Calculated properties

Compound  Space group  System  Functional  Result
NiSi  Pnma  defect pair of arsenic and off-center fluorine, each replacing one silicon atom,, MnP-type, 96-site supercell, pair separation 3.00 Å, lattice-site separation 2.65 Å, no common host neighbors, F coordinated by 3 Ni  r²SCAN  change in the relaxation volume on pairing -0.5 Å³; largest displacement of a host atom 0.16 Å; Bader charge of As -0.11 e; shortest As-Ni distance 2.33 Å; displacement of As off the lattice site 0.11 Å; Bader charge of F -0.74 e
Mo  Im-3m  F-S pair, with F off-centre on a vacant Mo site and S on the Mo site,, supercell of 108 sites, pair distance 2.67 Å, ideal sites 2.73 Å apart, no shared host neighbours, F with 4 neighbouring Mo  r²SCAN  change in the relaxation volume on pairing 0.8 Å³; largest displacement of a host atom 0.12 Å; Bader charge of F -0.78 e; shortest F-Mo distance 2.16 Å; displacement of F off the lattice site 1.12 Å; Bader charge of S -1.01 e
Cu  Fm-3m  Mn-Ti pair (Mn on Cu's site and Ti on Cu's site), 108-site supercell, 2.67 Å apart, on lattice sites 2.53 Å apart, sharing 4 host neighbours, antiparallel moments  r²SCAN  change in the relaxation volume on pairing -0.1 Å³; largest displacement of a host atom 0.07 Å; Bader charge of Mn 0.58 e; shortest Mn-Cu distance 2.51 Å; displacement of Mn off the lattice site 0.08 Å; Bader charge of Ti 1.34 e
CuAl2  I4/mcm  O-S pair (interstitial O and interstitial S), θ phase structure, 96-site supercell, 4.47 Å apart, sharing no host neighbours, O beside 4 Al, S beside 4 Al  r²SCAN  change in the relaxation volume on pairing 0.2 Å³; largest displacement of a host atom 0.62 Å; shortest O-Al distance 1.90 Å; shortest S-Al distance 2.26 Å